Formula & Case & Theory & Remark & Result \\
\hline
planar-constrained hexagonal h-ZnO with 16.7% of the cations replaced by Mg & epitaxial constraint: wurtzite-phase (0001), biaxial strain -3%, single quasirandom configuration, Zn$_{40}$Mg$_{8}$O$_{48}$ & HSE06 on r2SCAN+rVV10 geometries & this method missed its lab check & calculated band gap (counting any defect levels) 2.8 eV \\
ZrO$_{2}$ in the tetragonal P42/nmc phase with 12.5% gadolinium and 12.5% tantalum substitution on the cation sublattice & zero stress, one Zr$_{24}$Gd$_{4}$Ta$_{4}$O$_{64}$ special quasirandom structure (SQS) & DFT-LDA & not checked against measurements; 4f levels left out & calculated band gap (counting any defect levels) 3.7 eV \\
a 4-layer stack of WS2 in AbA BcB CaC AbA stacking & sites lettered from the bottom, anions in capitals & rev-vdW-DF2 with spin-orbit coupling & not checked against measurements & calculated band gap 1.0 eV \\
P42/nmc-phase Hf$_{0.5}$Zr$_{0.5}$O$_{2}$ with 6.25% W cation substitution compensated by vacancies on 3.12% of the cation sites & zero stress, one Zr$_{15}$Hf$_{14}$W$_{2}$O$_{64}$ special quasirandom structure (SQS) & HSE & not checked against measurements; the tetragonal cell is distorted, and is tetragonal only on average & calculated band gap (counting any defect levels) 4.5 eV \\
Pca2₁ HfO$_{2}$ with 6.25% Si on the cation sites & on a (001) polar-phase template at -1% epitaxial strain, in its own energetically favored orientation, one Hf$_{30}$Si$_{2}$O$_{64}$ quasirandom configuration & DFT-LDA & not checked against measurements & calculated band gap (counting any defect levels) 4.2 eV \\
planar-constrained hexagonal h-ZnO with 16.7% of the cations replaced by Sr & zero stress, one Zn$_{40}$Sr$_{8}$O$_{48}$ special quasirandom structure (SQS) & r²SCAN & the same calculation in HSE06 missed its lab check & calculated band gap (counting any defect levels) 1.7 eV \\
polar orthorhombic (Pca21) ZrO$_{2}$ with Y on 6.25% of the cation sites and compensating vacancies on 1.56% of the O sites & on a (111) polar-phase template at +2% epitaxial strain, in its own energetically favored orientation, one Zr$_{30}$Y$_{2}$O$_{63}$ quasirandom configuration & HSE06 on r2SCAN+rVV10 geometries & not checked against measurements & calculated band gap (counting any defect levels) 4.9 eV \\
polar orthorhombic Pca21 phase of ZrO$_{2}$ in which lanthanum replaces 6.25% of the cations, filling consecutive cation planes normal to c one at a time, and 1.56% of the oxygen atoms are removed for charge balance & Zr$_{30}$La$_{2}$O$_{63}$ periodic cell, no epitaxial constraint, relaxed lattice & HSE & not checked against measurements & calculated band gap (counting any defect levels) 5.2 eV \\
a bilayer of α-In2Se3 (fourfold side up) on α-In2Se3 (fourfold side down) in AbBcA BaCcB stacking & under a vertical pressure of 0.5 GPa, sites lettered from the bottom, anions in capitals & rev-vdW-DF2 & not checked against measurements; a layer's own planes slip at some shifts, so it may keep its form only by symmetry & calculated band gap 0.4 eV \\
polar orthorhombic (Pca21) ZrO$_{2}$ with Ca on 3.12% of the cation sites and compensating vacancies on 1.56% of the O sites & biaxially strained (-2%) (111) film, single Zr$_{31}$CaO$_{63}$ SQS, coherent polarization reversal, O-crossing path through Pbcm (cation planes traversed) & HSE06 on r2SCAN+rVV10 geometries & - & calculated band gap (at the transition state) 4.8 eV \\
2L WSe$_{2}$ (3R, AbA/BcB) & under -2% biaxial strain, stacking listed bottom to top, anions in uppercase & optB86b-vdW & not checked against measurements & calculated band gap 1.3 eV \\
O-deficient Ge-doped monoclinic Hf$_{0.5}$Zr$_{0.5}$O$_{2}$ (P21/c), 6.25% of cations replaced by Ge and 1.56% of O sites vacant without charge compensation & zero stress, one Hf$_{15}$Zr$_{15}$Ge$_{2}$O$_{63}$ special quasirandom structure (SQS) & HSE & not checked against measurements & calculated band gap (counting any defect levels) 3.7 eV \\
rutile TiO2 & (100) film at +0.5% biaxial strain, space group Pnnm & HSE06 on r2SCAN+rVV10 geometries & not checked against measurements & calculated band gap 3.4 eV \\
perovskite compound LaAlO$_{3}$ & epitaxial (110) film, +2% in-plane biaxial strain, C2/c symmetry & DD-PBE0 on r2SCAN+rVV10 geometries & not checked against measurements & calculated band gap 5.5 eV \\
Al$_{0.75}$Sc$_{0.25}$N (wurtzite), In content 4.17% of cation sites & zero stress, one Al$_{34}$Sc$_{12}$In$_{2}$N$_{48}$ special quasirandom structure (SQS) & r2SCAN+rVV10 & the same calculation in HSE06 missed its lab check & calculated band gap (counting any defect levels) 3.9 eV \\
Mg/Si co-substituted wurtzite AlN with cation-site fractions of 4.17% Mg and 4.17% Si & zero stress, one Al$_{44}$Mg$_{2}$Si$_{2}$N$_{48}$ special quasirandom structure (SQS) & HSE & this method missed its lab check & calculated band gap (counting any defect levels) 5.4 eV \\
SrTiO$_{3}$ (perovskite, 8 f.u. cell, 4 Ca in place of Sr) & one quasi-random cell, (001) film at +1% biaxial strain, space group Pm & HSE06 on r2SCAN+rVV10 geometries & not checked against measurements; for one orientation of the dopants & calculated band gap 3.7 eV \\
Mg-substituted Pbca ZrO$_{2}$ (antipolar orthorhombic), Mg/(all cations) = 3.12%, compensating O vacancy site fraction = 1.56% & on a (111) polar-phase template at -3% epitaxial strain, in its own energetically favored orientation, one Zr$_{31}$MgO$_{63}$ quasirandom configuration & HSE06 on r2SCAN+rVV10 geometries & not checked against measurements & calculated band gap (counting any defect levels) 5.3 eV \\
NaCl-type MgO & epitaxial (111) film, +2% in-plane biaxial strain, R$\bar{3}$m symmetry & HSE06 on r2SCAN+rVV10 geometries & not checked against measurements & calculated band gap 6.2 eV \\
zinc-blende-type Ga$_{0.75}$Sc$_{0.25}$N alloyed with Gd at a cation fraction of 16.7% & zero stress, one Ga$_{28}$Sc$_{12}$Gd$_{8}$N$_{48}$ special quasirandom structure (SQS) & r²SCAN & the same calculation in HSE06 missed its lab check; 4f levels left out & calculated band gap (counting any defect levels) 2.4 eV \\
planar-constrained hexagonal h-AlN with 41.7% of the cations replaced by Y & zero stress, one Al$_{28}$Y$_{20}$N$_{48}$ special quasirandom structure (SQS) & r²SCAN & the same calculation in HSE06 missed its lab check & calculated band gap (counting any defect levels) 1.8 eV \\
Ca/Zr co-substituted wurtzite AlN with cation-site fractions of 16.7% Ca and 16.7% Zr & (0001) layer biaxially strained by -2%, one Al$_{32}$Ca$_{8}$Zr$_{8}$N$_{48}$ quasirandom cell, no configurational averaging & r²SCAN & the same calculation in HSE06 missed its lab check & calculated band gap (counting any defect levels) 2.0 eV \\
SrTiO$_{3}$-based perovskite alloy with 1 Ga on the Ti sublattice and 1 F on the O sublattice per 4 formula units & min-energy config. found, stress = 0, SG Pm & r2SCAN+rVV10 & not checked against measurements & calculated band gap 2.3 eV \\
4-layer stack of InSe in AbbA CaaC AccA CbbC stacking & stacking sequence read from the bottom up, capital letters denote anions & HSE06 on r2SCAN+rVV10 geometries & not checked against measurements & calculated band gap 1.5 eV \\